Simulation summary

We ran revM11 on rhombohedral Na<sub>2</sub>MgSnBr<sub>6</sub> [R3] and found that its theoretical VBM–CBM gap is 8.54 eV.
When tetragonal Mg<sub>2</sub>ZnSeTe<sub>2</sub> [I-4m2] is calculated with DFT (r2SCAN), the m<sub>e</sub>* is 0.18 m_0.